Computed values

PBEsol run on L21 Fe2VAl finished: volume per atom = 11.2 Å³ per atom
DD-r²SCANH with spin-orbit coupling run on LaAcCl6 [P-6, hexagonal] finished: minimum direct energy gap less the fundamental gap with the dielectric-dependent hybrid DD-r²SCANH = 0.00 eV